DFT results

PdAsTe4 in P2/m, monoclinic
functional: r2SCAN+rVV10
Fermi-level density of states g(EF) in the presence of SOC: 0.52 per eV per atom